Simulation summary

According to optB88-vdW//r2SCAN+rVV10, the reaction Mn(EtCp)2 → C14H17Mn* + H* (by C-H scission, on the surface's metal atoms; Mn(EtCp)2 = bis(ethylcyclopentadienyl)manganese) on bare TiN(100) (1.16 nm² cell) (remark: r2SCAN+rVV10 missed its lab check on barriers; crowded by its periodic images; the adsorbed molecule has a nearly broken bond) has a ΔE‡ (from the adsorbed state) of -0.12 eV. At the rev-vdW-DF2//r2SCAN+rVV10 level, the reaction Co(C5H5)* + H2 → CoH* + CpH on cobaltocene-exposed amorphous SiO2 (4.1 OH·nm⁻²) carrying O-Co(C5H5)* from reaction with O-H*, with CpH released (surface cell area 1.45 nm²) (remark: not checked against measurements; one patch of a glass that a learned potential made; the precursor's own reaction is doubtful; the slab has a lower form) shows an adsorbed-product state energy with respect to the isolated reactants of -0.28 eV, a reaction energy between isolated reactants and isolated products of 2.17 eV and a byproduct desorption energy, E_des of 2.45 eV. According to transition-state theory on rev-vdW-DF2//r2SCAN+rVV10, the reaction Hf(NMe2)4 → HfC6H18N3* + C2H6N* (Hf(NMe2)4 = tetrakis(dimethylamido)hafnium) at a full inhibitor layer of aniline (bound by aniline → C6H6N* + ½ H2; 3.9 per nm²) on Mo(110), with half a layer of O in threefold hollows (2×1) (1.82 nm² cell, gas at 10 Pa) (remark: not checked against measurements; from a constrained structure, not a true saddle; the inhibitors move aside, over an unknown barrier; with estimated vibrations) has a lg(k/s⁻¹) for the reaction starting from the adsorbed state, 250 °C of -37.3. At the optB88-vdW//r2SCAN+rVV10 level, the reaction O-H* + Ru(PhEt)(Et-chd) → O-Ru(Et-chd)(PhEt·H)* (Ru(PhEt)(Et-chd) = (1-ethyl-1,4-cyclohexadiene)(ethylbenzene)ruthenium) on amorphous MoO3 with 4.1 OH per nm² (a model of molybdenum's native oxide) (1.46 nm² cell) (remark: not checked against measurements; one patch of a glass that a learned potential made) shows an adsorbed-product state energy with respect to the isolated reactants of -1.45 eV. At the transition-state theory on rev-vdW-DF2//r2SCAN+rVV10 level, the reaction [C4H9S]* + Ta(NtBu)(NMe2)3 → NMe2* + [C4H9S]Ta(NtBu)(NMe2)2 (Ta(NtBu)(NMe2)3 = (tert-butylimido)tris(dimethylamido)tantalum) at a full inhibitor layer of butanethiol (bound by BuSH → C4H9S* + ½ H2; 6.1 per nm²) on bare Cu(111) slab (lateral cell area 1.48 nm², under 10 Pa of gas) (remark: not checked against measurements; a surface atom is drawn up, over an unknown barrier; an inhibitor lifts off the surface, over an unknown barrier; from a constrained structure, not a true saddle; the final products' energy is unknown; with estimated vibrations) shows a log10 of the net rate per site in s⁻¹ at 150 °C, ignoring competing reactions of -35.0, a log10 of the net rate per site in s⁻¹ at 250 °C, ignoring competing reactions of -29.3 and a log10 of the net rate per site in s⁻¹ at 350 °C, ignoring competing reactions of -25.5. According to rev-vdW-DF2//r2SCAN+rVV10, the reaction MoCl5 → MoCl4* + Cl* at a full inhibitor layer of butanethiol (bound by BuSH → C4H9S* + ½ H2; 5.4 per nm²), less one molecule per cell, on bare Pt(111) slab (surface cell area 1.67 nm²) (remark: not checked against measurements; the inhibitors move aside, over an unknown barrier) has an adsorbed-product state energy with respect to the isolated reactants of -1.37 eV. At the transition-state theory on HSE06-D3(BJ)//r2SCAN+rVV10 level, the reaction HfCp(NMe2)3 → Hf(C5H5)(NMe2)2* + NMe2* (HfCp(NMe2)3 = (cyclopentadienyl)tris(dimethylamido)hafnium) on wz-CoO(0001) with 5.7 bridging OH nm⁻², as a model of the native oxide on cobalt (lateral cell area 1.40 nm², under 10 Pa of gas) (remark: r2SCAN+rVV10 missed its lab check on sticking probabilities; a lower path may exist; includes a rearrangement of the surface; with estimated vibrations) shows a lg(k/s⁻¹) for the reaction starting from the adsorbed state, 250 °C of 7.5. According to transition-state theory on r2SCAN+rVV10, the reaction AlCl3 → AlCl2* + Cl* at a full inhibitor layer of butanethiol (bound by BuSH → C4H9S* + ½ H2; 6.1 per nm²) on bare W(110) slab (lateral cell area 1.48 nm², under 10 Pa of gas) (remark: not checked against measurements; from a constrained structure, not a true saddle; the inhibitors move aside, over an unknown barrier; the top may be a constrained point on the way into the layer; with estimated vibrations) has a log10 of the net rate per site in s⁻¹ at 150 °C, ignoring competing reactions of -28.9, a log10 of the net rate per site in s⁻¹ at 250 °C, ignoring competing reactions of -23.2 and a log10 of the net rate per site in s⁻¹ at 350 °C, ignoring competing reactions of -19.3. At the r2SCAN+rVV10 level, HfCl4 adsorbed on aminated m-HfO2(001) with 3.8 bridging NH2/nm² and 3.8 bridging OH/nm² (surface cell area 1.06 nm²) (remark: not checked against measurements; the slab has a lower form) shows a molecular E_ads, negative for exothermic adsorption of -2.40 eV. According to r2SCAN+rVV10, the reaction O-H* + Hf(OiPr)4 → O-Hf(OiPr)3* + iPrOH (Hf(OiPr)4 = tetraisopropoxohafnium) on OH-terminated amorphous Al2O3 (7.2 OH nm⁻²) (surface cell area 2.22 nm²) (remark: this method missed its lab check on barriers; a lower path may exist; one patch of a glass that a learned potential made; the slab has a lower form) has an apparent activation energy relative to the separated reactants of -2.37 eV. According to transition-state theory on r2SCAN+rVV10, the reaction Ru(tmm)(CO)3 → C7H5O3Ru* + H* (by C-H scission; Ru(tmm)(CO)3 = tricarbonyl(trimethylenemethane)ruthenium) at a full inhibitor layer of (dimethylamino)trimethylsilane (bound by SiMe3(NMe2) → SiC5H14N* + ½ H2; 2.0 per nm²), less one molecule per cell, on bare Rh(111) (0.99 nm² cell, gas at 10 Pa) (remark: not checked against measurements; assumes that the H is carried off; crowded by its periodic images; r2SCAN+rVV10's magnetism here may be an artefact; with estimated vibrations) has a log10 of the net rate per site in s⁻¹ at 150 °C, ignoring competing reactions of 4.2, a log10 of the net rate per site in s⁻¹ at 250 °C, ignoring competing reactions of 4.2 and a log10 of the net rate per site in s⁻¹ at 350 °C, ignoring competing reactions of 4.1. According to transition-state theory on optB88-vdW//r2SCAN+rVV10, RuO4 adsorbed on a full inhibitor layer of butanoic acid (bound by nPrCOOH → C4H7O2* + ½ H2; 6.3 per nm²) on bare Ru(0001) slab (surface cell area 1.57 nm²) (remark: not checked against measurements; it binds more strongly between the inhibitors; the adsorbed precursor is ionized, so this holds only at about one per cell; with estimated vibrations) has an Arrhenius E_a for molecular desorption at 250 °C of 0.75 eV, a log10 of the first-order rate constant for molecular desorption in s⁻¹ at 150 °C of 6.5, a log10 of the first-order rate constant for molecular desorption in s⁻¹ at 250 °C of 8.2 and a log10 of the first-order rate constant for molecular desorption in s⁻¹ at 350 °C of 9.3. At the r2SCAN+rVV10 level, a full inhibitor layer of aniline (bound by aniline + OH* → C6H6N* + H2O) on GaN(0001), with OH on three in four of the top Ga atoms and H2O on the rest (1.05 nm² cell, 2.9 molecules per nm²) (remark: this method missed its lab check on layers' densities and losses; sensitive to the site; some protons have moved; the slab has a lower form; this layer may not form) shows an average reaction energy per molecule of 0.09 eV. According to rev-vdW-DF2//r2SCAN+rVV10, RuO4 adsorbed on hydroxylated rutile SnO2(110), with 4.7 terminal OH and 4.7 bridging OH per nm² (1.29 nm² cell) (remark: not checked against measurements; sensitive to the slab's thickness) has a molecular E_ads, negative for exothermic adsorption of -0.34 eV. At the r2SCAN+rVV10 level, the reaction Ru(PhEt)(Et-chd·H)* + H2 → RuH(PhEt)* + Et-chd·H2 on β-Si3N4(0001) with 6.0 OH and 6.0 NH per nm², carrying the product of O-H* + Ru(PhEt)(Et-chd) → O-Ru(PhEt)(Et-chd·H)* (1.50 nm² cell) (remark: not checked against measurements; a lower path may exist; the slab has a lower form) shows a ΔE‡ (from the adsorbed state) of 0.74 eV and an apparent activation energy relative to the separated reactants of 0.66 eV. According to optB88-vdW//r2SCAN+rVV10, the reaction MoO2Br* + H2 → MoHOBr(OH)* on a-Ta2O5 (4.7 OH/nm²) bearing O-MoO2Br* from O-H* + MoO2Br2 → O-MoO2Br* + HBr (surface cell area 1.27 nm²) (remark: not checked against measurements; one patch of a glass that a learned potential made; the precursor's own reaction is doubtful; the reference surface relaxed to a lower form; the slab has a lower form) has a ΔE‡ (from the adsorbed state) of 1.71 eV, an apparent activation energy relative to the separated reactants of 1.57 eV and an adsorbed-product state energy with respect to the isolated reactants of 0.65 eV. According to transition-state theory on HSE06-D3(BJ)//r2SCAN+rVV10, (1-ethyl-1,4-cyclohexadiene)(ethylbenzene)ruthenium adsorbed on amorphous WO3 with 4.1 × 10¹⁴ OH/cm² (model of W native oxide) (surface cell area 1.46 nm²) (remark: not checked against measurements; an electron probably moves on adsorption; crowded by its periodic images; its electronic state is in doubt; one patch of a glass that a learned potential made; the adsorbed molecule is an ion) has an Arrhenius E_a for molecular desorption at 250 °C of 1.03 eV, a log10 of the first-order rate constant for molecular desorption in s⁻¹ at 150 °C of 5.6, a log10 of the first-order rate constant for molecular desorption in s⁻¹ at 250 °C of 8.0, a log10 of the first-order rate constant for molecular desorption in s⁻¹ at 350 °C of 9.5 and a log10 of the first-order rate constant for molecular desorption in s⁻¹ at 450 °C of 10.7. At the r2SCAN+rVV10 level, the reaction Ru(CO)3(tmm·H)* + H2 → Ru(CO)2(tmm·H)(H2)* + CO on Si(100)-(2×1), with one H on each dimer atom, carrying the product of Si-H* + Ru(tmm)(CO)3 → Si-Ru(CO)3(tmm·H)* (surface cell area 1.18 nm²) (remark: not checked against measurements; the precursor's own reaction is doubtful) shows a reaction energy between isolated reactants and isolated products of 1.12 eV. According to transition-state theory on optB88-vdW//r2SCAN+rVV10, H2 adsorbed on hydroxylated monoclinic ZrO2(-111), with 4.5 bridging OH per nm², carrying the product of O-H* + Ru(EtCp)(dmpd) → O-Ru(EtCp)* + Hdmpd (1.33 nm² cell, gas at 10 Pa) (remark: not checked against measurements; includes a rearrangement of the surface) has a log10 of the equilibrium fractional coverage of the molecular (non-dissociated) precursor state at 250 °C, ignoring its reactions of -9.4. At the transition-state theory on rev-vdW-DF2//r2SCAN+rVV10 (no better than guessing on published processes) level, the initial uptake of Mo(C6H6)2 with no inhibitor on TiN(111) with a full O layer on the sites of the next N layer and one third of the O terminated by H, versus amorphous SiO2 (4.1 OH/nm²) (P_prec = 10 Pa) (remark: this method missed its lab check on sticking probabilities; first steps on ideal surfaces, not a film's selectivity; one patch of a glass that a learned potential made; the limits are for a further step that takes 1 s or no time; the slab has a lower form; this approach missed its lab check on selectivity; uptake on SiO2 may be too low; uptake on oxidised TiN may be too low) shows a lower-bound estimate of the decadic logarithm of the uptake-rate ratio of oxidised TiN to SiO2 at 150 °C of -9.9, a lower-bound estimate of the decadic logarithm of the uptake-rate ratio of oxidised TiN to SiO2 at 250 °C of -7.8, a lower-bound estimate of the decadic logarithm of the uptake-rate ratio of oxidised TiN to SiO2 at 350 °C of -6.3, a log10(r_ox-TiN/r_SiO2) upper bound (150 °C) of -6.5, a log10(r_ox-TiN/r_SiO2) upper bound (250 °C) of -2.4 and a log10(r_ox-TiN/r_SiO2) upper bound (350 °C) of 0.4. According to transition-state theory on optB88-vdW//r2SCAN+rVV10, the reaction Ru(tmm)(CO)3 → C7H5O3Ru* + H* (by C-H scission; Ru(tmm)(CO)3 = tricarbonyl(trimethylenemethane)ruthenium) at a full inhibitor layer of aniline (bound by aniline → aniline*; 1.3 per nm²) on bare Ir(111) slab (lateral cell area 1.59 nm², under 10 Pa of gas) (remark: not checked against measurements; other bonds change too; with estimated vibrations) has a log10 of the net rate per site in s⁻¹ at 150 °C, ignoring competing reactions of 4.2, a log10 of the net rate per site in s⁻¹ at 250 °C, ignoring competing reactions of 4.2 and a log10 of the net rate per site in s⁻¹ at 350 °C, ignoring competing reactions of 4.1. At the transition-state theory on HSE06-D3(BJ)//r2SCAN+rVV10 level, the reaction Ru(EtCp)* + H2 → RuH* + EtCpH on AlN(0001), with NH2 on three in four of the top Al atoms and NH3 on the rest, carrying the product of N-H* + Ru(EtCp)(NC4H4) → N-Ru(EtCp)* + pyrrole (1.00 nm² cell, gas at 10 Pa) (remark: not checked against measurements; a higher saddle may lie on the way; the polar slab has an unscreened field; the precursor's own reaction is doubtful; with estimated vibrations) shows a lg(k/s⁻¹) for the reaction starting from the adsorbed state, 250 °C of -2.2. At the RPBE//r2SCAN+rVV10 level, the reaction C5H7O2* + H2O → Hacac + OH* at a full inhibitor layer of acetylacetone (enol) (bound by Hacac → C5H7O2* + H*; 2.6 per nm²) on pristine C54-TiSi2(001) (surface cell area 1.57 nm²) (remark: r2SCAN+rVV10 missed its lab check on layers' densities and losses; includes a rearrangement of the surface; the slab has a lower form) shows a ΔE‡ (from the adsorbed state) of 0.34 eV. At the RPBE//r2SCAN+rVV10 level, the reaction N-H* + Hf(NMe2)4 → N-Hf(NMe2)3* + HNMe2 (Hf(NMe2)4 = tetrakis(dimethylamido)hafnium) on θ-TaN(0001) with a complete NH layer occupying the sites of the next N layer (surface cell area 0.89 nm²) (remark: r2SCAN+rVV10 missed its lab check on barriers; a structure isn't fully relaxed; crowded by its periodic images; its electronic state is in doubt) shows a ΔE‡ (from the adsorbed state) of 2.61 eV.